{"formula": "cubic Ba2MgIrO6", "sg": "Fm-3m", "xc": "PET-OMat-S (machine-learned potential)", "remark": "not the ground state", "cell volume per atom [A^3/atom]": 13.7}
{"formula": "trigonal ordered W0.5Mo0.5S1.5Se0.5", "sg": "P3m1", "case": "[1-100], [11-20] shear strain component = +2.25%", "xc": "PBE+D3(BJ)", "average nearest-neighbor distance [Å]": 2.417, "shortest bond length from Se to its first coordination sphere [Å]": 2.511, "longest Se bond length in the first coordination shell [Å]": 2.527}
{"formula": "trigonal ordered Ga0.5Al0.5P", "sg": "P3m1", "case": "P3m1 ordering, 12% unlike pairs", "xc": "PBE", "cell volume per atom [A^3/atom]": 20.9}
{"formula": "tetragonal YSc2N3", "sg": "I4/mmm", "case": "(001) plane strained biaxially by +2.4%", "xc": "r2SCAN", "cell volume per atom [A^3/atom]": 13.1}
{"formula": "orthorhombic YAlO3 (yttrium monoaluminate)", "sg": "Imma", "case": "(001) plane strained biaxially by -1%", "xc": "HSE06@PBE", "calculated VBM–CBM gap [eV]": 6.24}
{"formula": "CuAlO2", "sg": "Pna21", "case": "+2% biaxial strain in the (010) plane", "xc": "PBEsol", "longest Al bond length in the first coordination shell [Å]": 1.796, "perpendicular strain ε_⊥ along the (010) normal [%]": -2.061}
{"formula": "ScHg2Se3F", "sg": "P-6m2", "xc": "PBEsol", "mean density of states in a window of roughly ±0.2 eV centred on E_F [states/eV per atom]": 0.133}
{"formula": "vacancy-ordered double perovskite rubidium hexabromoplatinate(IV)", "sg": "Fm-3m", "case": "in the unit cell of Rb2SeBr6", "xc": "MACE-MPA-0 (machine-learned potential)", "longitudinal acoustic velocity (polycrystalline average) [km/s]": 2.138, "speed of sound (shear waves, polycrystal) [km/s]": 1.198, "θ_D from elastic constants [K]": 120.3}